Simulation summary

formula, method, remark, result
H interstitial in amorphous In-Nb-O (In:Nb = 5:1), HSE06, "a learned potential made the glass; not checked against measurements; the RPA puts such levels lower in energy; single trapped electrons weren't searched, and may be lower in hybrids; some of its traps are shallow in r2SCAN, and may ionise in a larger cell", "standard deviation over sites of the Fermi level at which charge states +1 and -1 have equal formation energy 0.24 eV; σ of ε(+1/-1) over sites, after any downhill hop at each charge 0.22 eV"
H interstitial in amorphous In-Ta-O (In:Ta = 5:1), HSE06, "a learned potential made the glass; not checked against measurements; the RPA puts such levels lower in energy; single trapped electrons weren't searched, and may be lower in hybrids", standard deviation σ of the site-resolved (+1/-1) charge-state transition levels (hydride centers only at charge -1) 0.20 eV
H interstitial in amorphous In-Sn-O (In:Sn = 5:1), HSE06 (relaxed in HSE06), a learned potential made the glass; not checked against measurements; the RPA puts such levels lower in energy, standard deviation σ of the site-resolved (+1/-1) charge-state transition levels (hydride centers only at charge -1) 0.23 eV
V_O containing one H in amorphous In_3Hf_1Zn_2O_x, r2SCAN, "a learned potential made the glass; not checked against measurements; the RPA puts such levels lower in energy; some of its traps are shallow in r2SCAN, and may ionise in a larger cell; at some sites another trap is over 1 eV lower", "standard deviation over sites of the Fermi level at which charge states +1 and -1 have equal formation energy 0.33 eV; σ of ε(+1/-1) over sites, after any downhill hop at each charge 0.28 eV"
H interstitial in amorphous In-Sc-O (In:Sc = 5:1), HSE06 (relaxed in HSE06), "a learned potential made the glass; not checked against measurements; the RPA puts such levels lower in energy; some of its traps are shallow in r2SCAN, and may ionise in a larger cell", "standard deviation over sites of the Fermi level at which charge states +1 and -1 have equal formation energy 0.25 eV; σ of ε(+1/-1) over sites, after any downhill hop at each charge 0.28 eV"
H interstitial in amorphous In-La-O (In:La = 5:1), r2SCAN, a learned potential made the glass; not checked against measurements; the RPA puts such levels lower in energy, standard deviation σ of the site-resolved (+1/-1) charge-state transition levels (hydride centers only at charge -1) 0.29 eV
H interstitial in amorphous In-Sn-O (In:Sn = 9:1), DD-PBE0, "a learned potential made the glass; not checked against measurements; some of its traps are shallow in r2SCAN, and may ionise in a larger cell", "standard deviation over sites of the Fermi level at which charge states +1 and -1 have equal formation energy 0.28 eV; σ of ε(+1/-1) over sites, after any downhill hop at each charge 0.28 eV"
interstitial H in amorphous In-Ga-Sn oxide (In:Ga:Sn = 4:1:1), HSE06 (relaxed in HSE06), a learned potential made the glass; not checked against measurements; the RPA puts such levels lower in energy, standard deviation σ of the site-resolved (+1/-1) charge-state transition levels (hydride centers only at charge -1) 0.25 eV
one Cl atom replacing one O atom in amorphous In-Ga-Zn oxide (In:Ga:Zn atomic ratio 4:2:3), DD-PBE0, "a learned potential made the glass; not checked against measurements; some of its traps are shallow in r2SCAN, and may ionise in a larger cell", standard deviation over sites of the Fermi level at which charge states +1 and -1 have equal formation energy 0.12 eV